{"formula": "Cd2SnSiN4", "sg": "I-4", "xc": "PET-OMAD-S (machine-learned potential)", "Hill-averaged shear modulus GH [GPa]": 60.56, "VRH Young's modulus [GPa]": 159.9, "C11 [GPa]": 209.1, "C12 [GPa]": 118.7, "C13 [GPa]": 125.1, "C33 [GPa]": 178.1}
{"formula": "Cs2SrCd2S4", "sg": "C2/m, No. 12", "xc": "SevenNet-l3i5 (machine-learned potential)", "volume per atom [A^3/atom]": 31.6}